| Compound | Symmetry | System | Functional | Remark | Result |
|---|---|---|---|---|---|
| gas-phase reaction Cu(Me-amd)2 → Cu(Me-amd) + Me-amd | - | Me-amd: N,N'-dimethylacetamidinato | a collision-limit estimate on ωB97M-V//PBE0-D3(BJ) | not checked against measurements | upper-bound log10 k(p→∞) at 200 °C, with k in s⁻¹ -10.4; upper-bound log10 k(p→∞) at 300 °C, with k in s⁻¹ -5.1; upper-bound log10 k(p→∞) at 400 °C, with k in s⁻¹ -1.4 |
| GaAs | F-43m | Mg on Ga's site at the As core of the perfect 60° dislocation, Burgers vector 1/2⟨110⟩, line along ⟨110⟩, glide plane (111), core structure: glide set, with a 5/7 ring and a single period, one defect per 16.0 Å of line | HSE06 on r2SCAN geometries | the same calculation in r2SCAN missed its lab check in Si; includes the potential of a charged line, which depends on the cell | defect–dislocation binding energy for q = -1, positive for attraction 0.71 eV |